DFT results

Crystal & Symmetry & Method & Result \\
\hline
ordered AgGaTe1.5Se0.5 & C2 & HSEsol & high-frequency relative permittivity 8.58; frequency of the lowest Γ-point optical mode 34 1/cm; highest zone-centre vibrational frequency including the LO shift 250 1/cm \\
K2TeO3 & P-3 & HSE & high-frequency relative permittivity 2.57; frequency of the lowest Γ-point optical mode 66 1/cm; highest zone-centre vibrational frequency including the LO shift 792 1/cm \\
LaBiO3 & R3c & r²SCAN & high-frequency relative permittivity 5.09; frequency of the lowest Γ-point optical mode 85 1/cm; highest zone-centre vibrational frequency including the LO shift 548 1/cm; mean wavenumber of the polar vibrational modes 194 1/cm \\
BaIn2O4 & P63 & r²SCANh & high-frequency relative permittivity 3.47; frequency of the lowest Γ-point optical mode 19 1/cm; highest zone-centre vibrational frequency including the LO shift 739 1/cm \\
weberite Sr2Sb2O7 & - & HSE & high-frequency relative permittivity 3.51; frequency of the lowest Γ-point optical mode 57 1/cm; highest zone-centre vibrational frequency including the LO shift 793 1/cm \\
CuTaO3 & R-3c & r²SCANh & high-frequency relative permittivity 6.67; frequency of the lowest Γ-point optical mode 45 1/cm; highest zone-centre vibrational frequency including the LO shift 879 1/cm \\
Ba4Ti3O10 & I4/mmm & r²SCAN & high-frequency relative permittivity 5.36; frequency of the lowest Γ-point optical mode -204 1/cm; highest zone-centre vibrational frequency including the LO shift 652 1/cm \\
ScSbTe3 & R3m & r²SCAN & high-frequency relative permittivity 17.97 \\